DFT results

| Compound | Symmetry | experiment | Method | Remark | Result |
|---|---|---|---|---|---|
| Ag2HfF6 | #189 | - | DFT-r2SCAN | - | ω_max 511 cm^-1; average phonon frequency ⟨ω⟩ 242 cm^-1; Debye temperature from the mean phonon frequency 465 K; maximum phonon gap 28 cm^-1; zero-point energy 45.1 meV/atom; isochoric specific heat capacity (298 K) 0.384 kJ/(kg K) |
| AgInSiSe4 | #82 | - | r2SCAN+rVV10 | - | ω_max 433 cm^-1; highest LO phonon frequency at Γ 433 cm^-1; average phonon frequency ⟨ω⟩ 165 cm^-1; Debye temperature from the mean phonon frequency 317 K; maximum phonon gap 169 cm^-1; zero-point energy 30.7 meV/atom |
| LaAg2CuF8 | P-1 | - | DFT-r2SCAN | has imaginary modes; may be too low, without LO-TO splitting | ω_max 548 cm^-1 |
| CoAl2Cr3S8 | #160 | - | DFT-r2SCAN | - | ω_max 448 cm^-1; highest LO phonon frequency at Γ 444 cm^-1; average phonon frequency ⟨ω⟩ 263 cm^-1; Debye temperature from the mean phonon frequency 505 K; maximum phonon gap 17 cm^-1; zero-point energy 49.0 meV/atom |
| type-IV clathrate elemental silicon | - | Si (diamond, Fd-3m): Debye temperature = 645 K (300 K) | DFT-r2SCAN | - | ω_max 508 cm^-1; average phonon frequency ⟨ω⟩ 325 cm^-1; Debye temperature from the mean phonon frequency 624 K; maximum phonon gap 17 cm^-1; zero-point energy 60.5 meV/atom; isochoric specific heat capacity (298 K) 0.712 kJ/(kg K) |
| Sm4N2S3 | #12 | - | DFT-r2SCAN | - | ω_max 671 cm^-1; highest LO phonon frequency at Γ 671 cm^-1; average phonon frequency ⟨ω⟩ 233 cm^-1; Debye temperature from the mean phonon frequency 448 K; maximum phonon gap 46 cm^-1; zero-point energy 43.4 meV/atom |
| Sr3Fe2(SeO3)6 | #167 | - | r2SCAN+U | - | ω_max 866 cm^-1; highest LO phonon frequency at Γ 866 cm^-1; average phonon frequency ⟨ω⟩ 346 cm^-1; Debye temperature from the mean phonon frequency 664 K; maximum phonon gap 108 cm^-1; zero-point energy 64.3 meV/atom |
| La3BiS6 | #148 | - | r2SCAN+rVV10 | - | ω_max 319 cm^-1; highest LO phonon frequency at Γ 316 cm^-1; average phonon frequency ⟨ω⟩ 163 cm^-1; Debye temperature from the mean phonon frequency 313 K; maximum phonon gap 7 cm^-1; zero-point energy 30.4 meV/atom |
| lithium zinc nitride | #216 | - | DFT-r2SCAN | - | ω_max 614 cm^-1; highest LO phonon frequency at Γ 614 cm^-1; average phonon frequency ⟨ω⟩ 364 cm^-1; Debye temperature from the mean phonon frequency 699 K; maximum phonon gap 118 cm^-1; zero-point energy 67.7 meV/atom |
| KIn(CO3)2 | #148 | - | DFT-r2SCAN | - | ω_max 1562 cm^-1; highest LO phonon frequency at Γ 1562 cm^-1; average phonon frequency ⟨ω⟩ 539 cm^-1; Debye temperature from the mean phonon frequency 1033 K; maximum phonon gap 333 cm^-1; zero-point energy 100.2 meV/atom |
| BaMn(PO4)F2 | #14 | - | r2SCAN+U | - | ω_max 1123 cm^-1; average phonon frequency ⟨ω⟩ 395 cm^-1; Debye temperature from the mean phonon frequency 758 K; maximum phonon gap 294 cm^-1; zero-point energy 73.5 meV/atom; isochoric specific heat capacity (298 K) 0.506 kJ/(kg K) |
| KGeH | P21/m | - | r2SCAN+rVV10 | - | ω_max 1805 cm^-1; highest LO phonon frequency at Γ 1796 cm^-1; average phonon frequency ⟨ω⟩ 432 cm^-1; Debye temperature from the mean phonon frequency 828 K; maximum phonon gap 906 cm^-1; zero-point energy 80.3 meV/atom |
| SrAl2Te2Se2 | #66 | - | r2SCAN+rVV10 | - | ω_max 415 cm^-1; average phonon frequency ⟨ω⟩ 165 cm^-1; Debye temperature from the mean phonon frequency 317 K; maximum phonon gap 69 cm^-1; zero-point energy 30.7 meV/atom; isochoric specific heat capacity (298 K) 0.293 kJ/(kg K) |
| Ge3F8 | #14 | - | r2SCAN+rVV10 | - | ω_max 679 cm^-1; highest LO phonon frequency at Γ 679 cm^-1; average phonon frequency ⟨ω⟩ 278 cm^-1; Debye temperature from the mean phonon frequency 533 K; maximum phonon gap 30 cm^-1; zero-point energy 51.7 meV/atom |
| stannite-type copper iron tin selenide | - | - | DFT-r2SCAN | may be too low, without LO-TO splitting | ω_max 252 cm^-1 |
| BaCdAs2O7 | #2 | - | DFT-r2SCAN | - | ω_max 929 cm^-1; highest LO phonon frequency at Γ 929 cm^-1; average phonon frequency ⟨ω⟩ 361 cm^-1; Debye temperature from the mean phonon frequency 692 K; maximum phonon gap 183 cm^-1; zero-point energy 67.1 meV/atom |